Simulation summary

| Formula | Symmetry | Functional | Result |
|---|---|---|---|
| Ru2RhPt6 | C2/m | DFT (r2SCAN) | interband ε2 at 0.5 eV 233; interband ε2 at 0.75 eV 141; interband ε2 at 1 eV 89; interband ε2 at 1.25 eV 58; interband ε2 at 1.5 eV 41; interband ε2 at 2 eV 25 |
| ordered PtIn0.5Al0.5 | P6_3/mmc | DFT (r2SCAN) | interband ε2 at 3 eV 15; interband ε2 at 5 eV 8.3 |
| Pd4Zn3Al2 | C2/m | DFT (r2SCAN) | interband ε2 at 0.5 eV 61; interband ε2 at 0.75 eV 38; interband ε2 at 1 eV 24; interband ε2 at 1.25 eV 15; interband ε2 at 1.5 eV 11; interband ε2 at 2 eV 9.1 |
| Ca6Pt5 | Immm | DFT (r2SCAN) | interband ε2 at 0.5 eV 44; interband ε2 at 0.75 eV 59; interband ε2 at 1 eV 38; interband ε2 at 1.25 eV 29; interband ε2 at 1.5 eV 26; interband ε2 at 2 eV 15 |